Within r²SCAN+rVV10, polar Pca2₁ HfO₂ containing Y on 12.5% of cation sites together with compensating O-site vacancies on 3.12% of O sites ((001) film, biaxial strain ε = -2%, one quasi-random cation arrangement in a Hf₂₈Y₄O₆₂ cell) is found to have a mean Born charge of yttrium of 3.95 e, a mean Born charge of hafnium of 5.14 e and a mean Born charge of oxygen of -2.57 e.
Within r²SCAN+rVV10, monoclinic (P21/c) ZrO2 with Y on 12.5% of the cation sites and compensating vacancies on 3.12% of the O sites (clamped to the polar phase's (001) plane at 0% biaxial strain, in its own lowest orientation, one quasi-random Zr28Y4O62 cell) is found to have a mean Born charge of yttrium of 3.95 e, a mean Born charge of zirconium of 5.22 e and a mean Born charge of oxygen of -2.61 e.